DFT results

When interstitial Cd in wurtzite CdS (P63mc) is calculated with DFT-HSE06 (remark: further charges may be stable), the emission FWHM at 300 K for hole capture in charge state +1 is 0.41 eV.